Computed values

Task: estimate the HSE06 result for Cu2ZrTe2Se (C2/m).
Answer: ΔE_f -0.78 eV per atom

Q: What does r²SCAN+rVV10 give for the (100) surface plane of S4SnTl2Zn (I-42m, tetragonal)?
A: The specific surface energy is 0.35 J/m².

Q: What does r2SCAN give for CaPb2O3 (Pnma)?
A: The crystallographic density D_x is 7.11 g/cm3, the energy above the convex hull of competing phases is 67 meV atom⁻¹ and the energy of cohesion is 4.53 eV per atom.

Task: estimate the r2SCAN result for Pd2Ta (Immm, orthorhombic).
Answer: fraction of the positive contribution to thermal expansion canceled by modes with negative Grüneisen parameters at room temperature (r2SCAN) 0.00 % and α_V/3 at room temperature (r2SCAN, full QHA) 9.9 ×10⁻⁶ K⁻¹

Q: What does HSE06 with spin-orbit coupling where it matters give for Ag2TcCl6 (R-3) (remark: without spin-orbit coupling)?
A: The electron effective mass is 3.03 m_0.

Task: estimate the AMSET without the carriers' screening of phonons (r²SCAN's bands fitted to HSE06's, with spin-orbit coupling) result for Bi2OSr4 (I4mm, tetragonal).
Answer: POP share of the total hole scattering rate at 600 K (pure crystal) 95 %, best-to-worst-axis S²σ ratio at 600 K from AMSET, at the hole concentration that maximises the best-axis S²σ 2.1, maximum p-type power factor along the best axis at 600 K from AMSET 6.6 μW/(cm K²), p-type conductivity at p = 10¹⁹ cm⁻³ and 600 K (AMSET) 32 S/cm and μ_h (p = 10¹⁹ cm⁻³, 600 K, AMSET) 20 cm2/V·s

Q: What does Boltzmann equation in r²SCAN+rVV10 give for B3H8Na (Pmn2_1, orthorhombic)?
A: The ⟨Γ/ω⟩ (phonon BTE, r2SCAN, 300 K) is 19.40 %.

Q: What does r²SCAN+rVV10 give for the (101) surface plane of stannite Ag2GeS4Zn?
A: The specific surface energy is 0.60 J/m².